Simulation summary

| Compound | Space group | Method | Result |
|---|---|---|---|
| Nb$_2$MgS$_4$ | Pnnm, No. 58 | r²SCAN | C$_{44}$ 47.6 GPa; C$_{55}$ 72.9 GPa; C$_{66}$ 54.0 GPa |
| Al$_2$Pt$_6$Ni | Fmmm, No. 69 | r²SCAN | C$_{11}$ 313 GPa; C$_{12}$ 190 GPa; C$_{13}$ 206 GPa; C$_{22}$ 306 GPa; C$_{23}$ 186 GPa; C$_{33}$ 312 GPa |
| YbP$_5$ | P2$_1$/m, No. 11 | r²SCAN | C$_{46}$ -7.7 GPa |
| VN$_2$F$_4$ | P2/m, No. 10 | r²SCAN+U+rVV10 | C$_{11}$ 19.6 GPa; C$_{12}$ 7.2 GPa; C$_{13}$ 5.2 GPa; C$_{22}$ 133 GPa; C$_{23}$ 2.7 GPa; C$_{33}$ 15.4 GPa |